Simulation summary

InNb5 [P4/mmm, No. 123], (110) facet, 7.2 Å slab by r²SCAN → mean distance to the nearest neighbour 2.784 Å, distance between the film's outermost nuclei 5.534 Å, shortest distance between two atoms 2.726 Å
Sc2AsSe, (11-20) film, about 10 Å thick ({110} on the underlying cubic axes), with Bi for the outermost Sc by HSE06 → calculated band gap 0.0 eV